DFT results

Crystal, Space group, System, Method, Result
orthorhombic Ge1 Mg1 O4 Zn1, Imma, -, GGA-PBEsol, energy of formation -2.02 eV/atom
orthorhombic Ba1 O7 Te2 Zn1, Ama2, at a pressure of 7.5 GPa, HSE, computed band gap 3.82 eV
BeCu2Cl4, I-42m, at 16 GPa, PET-OMat-S (machine-learned potential), lowest optical phonon at the zone centre (negative if imaginary) 12.30 cm⁻¹
CdHgZn5S7, R3m, -, r2SCAN+D4, energy of formation -0.88 eV/atom
orthorhombic ordered In₀.₅Al₀.₅P₀.₂₅Sb₀.₇₅, Pmm2, -, r²SCAN, volume 29.6 Å³/atom
monoclinic ordered CdS₀.₇₅Te₀.₂₅, Cm, -, r²SCAN, lowest optical phonon at the zone centre (negative if imaginary) 31.01 cm⁻¹
rhombohedral Au1 Ba1 Ca1 Ga1, R3m, -, GGA-PBEsol, lowest optical phonon at the zone centre (negative if imaginary) 64.36 cm⁻¹; resistivity from phonons at 300 K (in the basal plane) 48.80 μΩ cm; resistivity from phonons at 300 K (along c) 87.27 μΩ cm; electron-phonon coupling constant λ 0.375; electrons' mean free path at 300 K 4.971 nm
Bi2STeCl2, P3m1, +2% uniaxial strain along [0001], DSH, computed smallest direct gap 1.949 eV